Computed values

When rubidium silver yttrium chloride (RbAg2YCl6) (R-3) is calculated with HSE06, the cell volume per atom is 32.5 A^3/atom. When Au2CdSnTe4 (I-42m) is calculated with PET-OMAD-S (machine-learned potential), the formation energy per atom is -0.09 eV/atom. When strontium cadmium fluoride (SrCd2F6) (P-31m) is calculated with SOGGA, the compression modulus is 60 GPa. We ran PBEsol on zinc selenide (ZnSe) (P3m1) (+3% biaxial strain parallel to (0001), zero out-of-plane strain) and found that its lowest zone-centre optic mode frequency (negative when imaginary) is 25.85 cm⁻¹. We ran PBEsol on scandium indium nitride (ScInN2) (Pmmn) (-3% uniaxial strain parallel to [001]) (remark: without LO-TO splitting) and found that its highest Γ-point phonon frequency is 595 cm⁻¹. We ran PBEsol on copper cadmium titanium sulfide (Cu2CdTiS4) (I-42m) and found that its C33 is 100.3 GPa, its C44 is 20.73 GPa, its ν_H is 0.397, its longitudinal acoustic velocity (polycrystalline average) is 4.930 km s⁻¹, its polycrystalline shear wave velocity is 2.041 km s⁻¹ and its Debye temperature derived from elastic moduli is 255.5 K. We ran SG4 on Sr3AlIn2 (P4/mmm) (remark: doubtful) and found that its near-Fermi-level density of states (DOS, window half-width ≈ 0.2 eV) is 0.577 states/eV per atom. We ran PBEsol on BaMgAu2Zn (F222) and found that its unit cell dimension a is 6.125 Å, its b-axis lattice constant is 6.149 Å, its cell length c is 12.27 Å, its volumetric mass density is 8.925 g cm⁻³, its mean nearest-neighbour distance is 2.840 Å and its mean Mg–neighbor distance (4 nearest neighbors) is 2.701 Å. When the Zr-Pt-In compound ZrPtIn (P6_3/mmc) is calculated with PET-OMAD-S (machine-learned potential), the cell volume per atom is 18.9 A^3/atom. We ran TPSSh on calcium tin telluride (Ca2SnTe3) (P-3m1) and found that its calculated minimum direct band gap is 1.767 eV. We ran vdW-DF3-opt1 on Sn2S2SeTe (P1) and found that its cell volume per atom is 25.6 A^3/atom. We ran AM05 on Pt3GeSi2 (C222) (remark: doubtful) and found that its formation energy per atom is -0.43 eV/atom.